BeZnMg6S8 (space group Amm2) by PET-OMat-S+D3(BJ) (machine-learned potential) -> volume 20.7 Å³/atom
Nb<sub>4</sub>AlC<sub>3</sub> (space group P6<sub>3</sub>/mmc), molybdenum-on-niobium substitution (Mo<sub>Nb</sub>) (3-fold site), 12.5% Mo doping by AM05 -> density of states within about 0.4 eV of the Fermi level 0.363 states/eV per atom
SnSi<sub>3</sub>Ge<sub>4</sub>C<sub>8</sub> (space group Fmm2) by N12-SX (remark: doubtful: it includes the strain energy of another functional's geometry) -> energy of mixing from SiGeC2 and SnGeC2 in the P-4m2 structure 12.84 meV/atom
(100) Ca<sub>2</sub>Cu<sub>2</sub>Ga surface (space group Immm), 8.5 Å slab by DFT-HSE06 (remark: doubtful) -> density of states within about 0.2 eV of the Fermi level 0.306 states/eV per atom
(010) PuCoC<sub>2</sub> surface (space group Amm2), 9.0 Å slab by DFT-PBEsol (remark: doubtful) -> surface energy 2.55 J/m2
hexagonal Gd2O3 (space group P-3m1), Zr substituting for Gd, 1 in 12 by DFT-PBEsol -> lattice constant a 3.688 Å, lattice constant c 5.822 Å, mean distance from the doped site to its 7 nearest neighbours 2.222 Å, change in volume per atom -0.999 %
(110) Ni<sub>2</sub>AgAl<sub>3</sub> surface (space group P4/mmm), 10.2 Å slab by mBEEF (remark: doubtful) -> density of states within about 0.2 eV of the Fermi level 0.407 states/eV per atom
Ba4PI5 (space group C2/m) by DFT-PBEsol -> bulk modulus 13 GPa
Ag5Al3 (space group C2/m), (100) surface, 13.9 Å film by DFT-HSE06 -> calculated band gap 0.00 eV
SrAgSbSe<sub>3</sub> (space group P2<sub>1</sub>/m) by DFT-PBEsol -> mean distance from Sr to its 10 nearest neighbours 3.296 Å
(100) tetragonal SrNbO<sub>3</sub> surface, 5.7 Å slab by DFT-HSE06 -> work function 2.78 eV
ordered PbSnSe0.5S0.5Te (space group Pmm2) by DFT-PBEsol -> formation energy -0.38 eV/atom
TaTiV<sub>3</sub>W (space group R3m) by DFT-HSE06 -> density of states within about 0.4 eV of the Fermi level 1.085 states/eV per atom, energy of mixing from Ta2V3W and Ti2V3W in the R-3m structure 6.106 meV/atom
WCrCo<sub>2</sub> (space group P4/mmm), tantalum-on-tungsten substitution (Ta<sub>W</sub>), on 1 of 8 sublattice sites by DFT-PBEsol -> density of states within about 0.4 eV of the Fermi level 0.956 states/eV per atom
YScSe<sub>2</sub>O<sub>6</sub>F<sub>2</sub> (space group Pm) by EV93 -> electron effective mass 2.30 m_e
In<sub>2</sub>SnTe (space group I-42d), germanium-on-tin substitution (Ge<sub>Sn</sub>), on 1 of 8 sublattice sites by DFT-r2SCAN -> substitution energy 0.03 eV
(100) Ca<sub>2</sub>CuO<sub>3</sub> surface (space group Immm), 8.1 Å slab by HSEsol -> work function 3.42 eV
TiMnFeCo (space group F-43m), (110) surface, 6.1 Å film by vdW-DF-C09 (remark: doubtful: it includes the strain energy of another functional's geometry) -> surface energy 3.12 J/m2
K<sub>2</sub>VBr<sub>6</sub>, thin film exposing the (111) face, film thickness ~12 Å, plane indexed on the ordered lattice, Cs replacing the outermost K atoms by DFT-r2SCAN (remark: doubtful: the average over energy may be far from the value at the Fermi level itself, and can even change the other way) -> density of states within about 0.2 eV of the Fermi level 0.522 states/eV per atom
SrMnZrN<sub>3</sub> (space group P2<sub>1</sub>/m) by MACE-MPA-0 (machine-learned potential) -> shear modulus (Hill average) 46.43 GPa, Young's modulus (Hill average) 118.2 GPa, Poisson's ratio (Hill average) 0.274, longitudinal speed of sound in a polycrystal 5.396 km/s, transverse speed of sound in a polycrystal 3.013 km/s, elastic Debye temperature 405.6 K
LaPt<sub>2</sub>Zn<sub>2</sub> (space group P4/mmm), neutral platinum vacancy (V<sub>Pt</sub>), 30 atoms per supercell, pure elements as reference by DFT-HSE06 (remark: doubtful: it includes the strain energy of another functional's geometry) -> formation energy 2.45 eV
SrMg<sub>8</sub>Zn<sub>4</sub> (space group I4/mmm), neutral strontium vacancy (V<sub>Sr</sub>), 52-atom host supercell by DFT-r2SCAN -> density of states within about 0.4 eV of the Fermi level 0.383 states/eV per atom
Ca<sub>2</sub>SnS<sub>3</sub>O (space group Pmc2<sub>1</sub>) by MACE-MPA-0 (machine-learned potential) -> volume 21.2 Å³/atom
TiSi<sub>2</sub>C<sub>3</sub> (space group Cm), bismuth-on-silicon substitution (Bi<sub>Si</sub>) (site 1 of 4), on 1 of 16 sublattice sites by DFT-r2SCAN -> net spin moment of the cell 1 μB, largest spin moment on one atom 0.112 μB
K<sub>2</sub>O<sub>6</sub>ICl (space group Pm) by HSE06@PBE -> calculated band gap 4.98 eV
TiNbRu<sub>3</sub>Al (space group Amm2) by rMS-RPBEl (remark: doubtful: it includes the strain energy of another functional's geometry) -> formation energy -0.70 eV/atom
Zr6FeAs2 (space group P-62m) by MS1 -> density of states within about 0.4 eV of the Fermi level 0.889 states/eV per atom
Ba<sub>2</sub>ZnSi<sub>3</sub> (space group Fmmm), magnesium-on-zinc substitution (Mg<sub>Zn</sub>), on 1 of 4 sublattice sites by r²SCAN+SOC -> density of states within about 0.4 eV of the Fermi level 0.405 states/eV per atom
Pd4BiSe (space group C2/m), Mn substituting for Pd (next to 1 Bi, 7 Pd and 3 Se), 1 in 16 by DFT-r2SCAN -> lattice constant a 7.371 Å, lattice constant b 16.19 Å, lattice constant c 4.650 Å, mean distance from the doped site to its 11 nearest neighbours 2.853 Å, change in volume per atom 0.518 %
(010) InGaNAs surface (space group Cm), 7.4 Å slab by DFT-HSE06 -> electron affinity 4.28 eV
MgPtAl<sub>5</sub> (space group P4/mmm) by DFT-PBEsol -> density of states within about 0.4 eV of the Fermi level 0.341 states/eV per atom
(110) AuBi surface (space group Fm-3m), 6.2 Å slab by DFT-r2SCAN -> calculated band gap 0.00 eV